Simulation summary

r2SCAN meta-GGA predicts that KInP2S7 (C2) has a d_min(K–first shell) of 3.379 Å and a maximum distance from K to its first-shell neighbors of 3.553 Å.